{"compound": "CaBePH", "space_group": "P3m1", "method": "HSE06 hybrid DFT", "electron band mass [m_e]": 0.49}
{"compound": "In5As3S3", "space_group": "Pmm2", "method": "r2SCAN meta-GGA", "electron band mass [m_e]": 0.10}
{"compound": "LiScSnPbO6", "space_group": "R3", "method": "r²SCAN+rVV10", "electron band mass [m_e]": 0.45}
{"compound": "PbCd3Zn2Se6", "space_group": "Cm", "method": "HLE16", "electron band mass [m_e]": 0.40}
{"compound": "Rb2SBr6", "space_group": "Fm-3m", "method": "r2SCAN meta-GGA", "electron band mass [m_e]": 0.37}
{"compound": "Ca2SrI6", "space_group": "P-62m", "method": "r²SCAN+SOC", "electron band mass [m_e]": 0.60}
{"compound": "CdIn2GeN4", "space_group": "I-42m", "method": "HSE06 hybrid DFT", "electron band mass [m_e]": 0.11}
{"compound": "In3BiSb4O12", "space_group": "P1", "method": "DFT (PBEsol)", "electron band mass [m_e]": 1.08}
{"compound": "K2Li2SSe", "space_group": "P4mm", "method": "WC", "electron band mass [m_e]": 0.29}
{"compound": "InGaS2", "space_group": "P3m1", "method": "rVV10", "electron band mass [m_e]": 0.12}
{"compound": "Sc2NaCuO4", "space_group": "R-3m", "system": "1 + 1 superlattice", "method": "DFT (PBEsol)", "electron band mass [m_e]": 0.90}
{"compound": "YHfTaO6", "space_group": "P42nm", "method": "r²SCAN+D3(BJ)-ATM", "electron band mass [m_e]": 1.72}
{"compound": "RbK4AgSb2", "space_group": "R-3m", "method": "r2SCAN meta-GGA", "electron band mass [m_e]": 0.21}
{"compound": "Li2TlGaS4", "space_group": "I-4", "method": "DFT-LDA", "electron band mass [m_e]": 0.31}
{"compound": "Ca4Sn2SeS7", "space_group": "Pm", "method": "r2SCAN meta-GGA", "electron band mass [m_e]": 0.34}
{"compound": "KBaBO3", "space_group": "C2/m", "method": "DFT (PBEsol)", "electron band mass [m_e]": 0.59}
{"compound": "Be4HgS5", "space_group": "R3m", "method": "r2SCAN meta-GGA", "electron band mass [m_e]": 0.56}
{"compound": "Na3TaS2Se2", "space_group": "Fmm2", "method": "r2SCAN meta-GGA", "electron band mass [m_e]": 1.54}
{"compound": "LaSi2TaO8", "space_group": "I-4m2", "method": "SG4", "remark": "doubtful", "electron band mass [m_e]": 2.15}
{"compound": "Na4KI5", "space_group": "Immm", "method": "DFT (PBEsol)", "electron band mass [m_e]": 0.27}
{"compound": "Cs4ZnP2", "space_group": "R-3m", "method": "r2SCAN meta-GGA", "electron band mass [m_e]": 0.32}
{"compound": "Hf2SSe3", "space_group": "P-3m1", "method": "SOGGA11", "electron band mass [m_e]": 0.46}
{"compound": "NaLi3Cu4S4", "space_group": "C2/m", "method": "DFT (PBEsol)", "electron band mass [m_e]": 0.16}
{"compound": "ScYN2", "space_group": "P4/nmm", "method": "HSE06 hybrid DFT", "remark": "doubtful", "electron band mass [m_e]": 0.25}